Crystal	System	Theory	Remark	Result
bare Ru(0001)	surface Ru atom (bonded to 9 Ru, and to 2 C of the adsorbate; 0.2 Å above the adsorbate-free surface's top heavy atom) beside the adsorbed product of the step Ru(dmbd)(CO)3 → Ru(dmbd)(CO)2* + CO* (dmbd = 2,3-dimethylbutadiene), coverage 0.99 per nm²	PBEsol ΔSCF on r²SCAN+rVV10 geometries	its lab check passed, but had no case like this; the product may have lower forms	binding energy of the Ru 3d5/2 photoemission line (zero at the Fermi level, calibrated using one measured line) 279.76 eV; Ru 3d5/2 relative binding energy (substrate line set to zero) -0.24 eV
pristine RuAl (110) facet	surface Ru atom (bonded to 6 Al and 4 Ru, and to C and Ga of the adsorbate; 0.2 Å above the adsorbate-free surface's top heavy atom) beside intact adsorbed GaEt3, coverage = 1.00/nm2	PBEsol ΔSCF on r²SCAN+rVV10 geometries	its lab check passed, but had no case like this; partly dissociated, with a bond stretched by over 18%; its calibration, in a metal, may not carry over; at best metastable, as a reacted form is lower	binding energy of the Ru 3d5/2 photoemission line (zero at the Fermi level, calibrated using one measured line) 278.92 eV